DFT results

A free-standing 3.04 nm thick (110) film of NiAl (Pm-3m) (15 atomic layers, with 8.6 F atoms/nm² adsorbed in an ordered layer on the top face, 300 K, current along [001], by projection on atomic spheres) was studied in r2SCAN, where its ballistic conductance projected onto layer 6 from the top (Al + Ni), normalized to the total equals 6.5 %, its ballistic conductance projected onto layer 7 from the top (Al + Ni), normalized to the total equals 6.6 %, its ballistic conductance projected onto layer 8 from the top (Al + Ni), normalized to the total equals 6.4 %, its ballistic conductance projected onto layer 9 from the top (Al + Ni), normalized to the total equals 6.6 %, its ballistic conductance projected onto layer 10 from the top (Al + Ni), normalized to the total equals 6.6 % and its ballistic conductance projected onto layer 11 from the top (Al + Ni), normalized to the total equals 6.4 %. Within r2SCAN, a free-standing 0.73 nm thick (111) film of Mo (Im-3m) (8 atomic layers, with 5.8 H atoms/nm² adsorbed in an ordered layer on the top face, 300 K, current along [10-1], by projection on atomic spheres) is found to have a ballistic conductance fraction on the H adatoms of 0.2 %, a ballistic conductance projected onto layer 1 from the top, normalized to the total of 14.2 %, a ballistic conductance projected onto layer 2 from the top, normalized to the total of 7.8 %, a ballistic conductance projected onto layer 3 from the top, normalized to the total of 14.1 %, a ballistic conductance projected onto layer 4 from the top, normalized to the total of 5.8 % and a ballistic conductance projected onto layer 5 from the top, normalized to the total of 10.2 %.